Compound, Method, Log10 of the holes per cm³, Log10 of the compensating charge per cm³, Supersaturation [eV]
"crystal of AlSb with zinc doping of 10^18.2 per cm³, thermally annealed at 400 °C following 500 °C growth at anion share 0.6 under hydrogen at 10^−1 bar", VASP (PBEsol with hybrid band edges), 18.08, 14.38, -0.275